{"formula": "Ba2HOBr", "sg": "P3m1", "xc": "r2SCAN+rVV10", "average electron effective mass [m0]": 1.90}
{"formula": "Sr3Fe2NbO9", "sg": "P-3m1", "xc": "r2SCAN+U", "plasma energy ħω_p [eV]": 1.20, "rms Fermi velocity ⟨v_F²⟩^(1/2) [×10⁵ m/s]": 2.91, "ρ0λ product [×10⁻¹⁶ Ω m²]": 108, "minimum unscreened plasma frequency [eV]": 1.01, "maximum plasma frequency [eV]": 1.28, "product of bulk resistivity and mean free path (ρ0λ) along the optimal axis [×10⁻¹⁶ Ω m²]": 98.7}
{"formula": "Cu4In3AlSe8", "sg": "P1", "xc": "r²SCAN", "linear pressure coefficient of Eg [meV/GPa]": 49.7, "calculated change in band gap per unit volumetric strain [eV]": -3.17, "modulus of hydrostatic compression [GPa]": 63.7}
{"formula": "La2MnFeO6", "sg": "P-1", "xc": "r2SCAN+U", "net spin moment [μB/atom]": 0.7}